Calculated properties

compound, space group, system, theory, remark, result
LaRhAgGa2, Cmme, "point defect Au_Ag, 1 in 6", AM05, doubtful: it includes the strain energy of another functional's geometry, energy of substitution -0.81 eV
γ-Ge3N4, Fd-3m, -, PBEsol, -, calculated largest eigenvalue gap in the neighborhood of the Fermi level 2.115 eV; calculated E_LUMO − E_HOMO 2.115 eV